DFT results

Calculations on MgVO2 (I41/amd, no. 141) with r2SCAN+U yield a heat of formation of -2.58 eV/atom.